| compound | space group | method | result |
|---|---|---|---|
| C14H32N6 | P-1 | r²SCAN+rVV10 | energy above hull (E_hull) 149 meV/atom; atomization energy per atom 4.17 eV atom⁻¹; density ρ 1.25 g/cc |
| WPt2Ge3 | Pmc21 | r2SCAN | Im ε_inter at ħω = 3 eV 18; Im ε_inter at ħω = 5 eV 15 |
| Sr2PdAuN | P4/mmm | r2SCAN | reflectivity for light of wavelength 450 nm 40 %; reflectivity for light of wavelength 550 nm 36 %; reflectivity for light of wavelength 633 nm 41 %; reflectivity for light of wavelength 650 nm 42 % |
| KSrMnI5 | C2/c | r²SCAN+U+rVV10 | calculated VBM–CBM gap 3.87 eV |
| Ni2RhSb | C2/m | r2SCAN | nearest-neighbour Ni–Sb distance 2.57 Å; closest Ni–Ni contact distance 2.58 Å; nearest-neighbour Ni–Rh distance 2.63 Å |
| TiTaO4 | Pc | HSE06 | calculated VBM–CBM gap 2.27 eV |
| Th2Ru2Tl | Cmmm | r2SCAN | volume 23.9 Å3/atom |
| Na3BiMg2O6 | C2/m | r2SCAN | pressure derivative of the band gap 42.6 meV/GPa; calculated V(dE_g/dV) -4.20 eV; calculated volume deformation potential of the minimum direct band gap -3.85 eV; bulk modulus under hydrostatic loading 98.5 GPa |
| Ru5Al4Sn | P4/mmm | r2SCAN | density of states at the Fermi level with spin-orbit coupling 0.65 per eV per atom |
| Li2Zr2Ni2GaAl | P-4m2 | r2SCAN | modulus of the nickel nuclear quadrupole coupling e²Qq/h 2.06 MHz; Ni NQR frequency ν_NQR (highest line) 1.18 MHz; principal EFG component Vzz at the Ga site 0.30 ×10²¹ V/m²; ηQ(Ga) 0.00; modulus of the gallium nuclear quadrupole coupling e²Qq/h 1.24 MHz; Ga NQR frequency ν_NQR (highest line) 0.619 MHz |
| Hf3Rh2Si3 | Cmcm | r2SCAN | Hf 5d projected DOS at the Fermi level (states/eV per Hf atom) 0.80; Rh 4d projected DOS at the Fermi level (states/eV per Rh atom) 0.58; Si 3p projected DOS at the Fermi level (states/eV per Si atom) 0.19 |
| Tl2Pd3(P2O7)2 | Imma | r2SCAN | mean Bader charge on thallium atoms 0.87 e; mean Bader charge on palladium atoms 0.99 e; mean Bader charge on phosphorus atoms 3.86 e; mean Bader charge on oxygen atoms -1.44 e |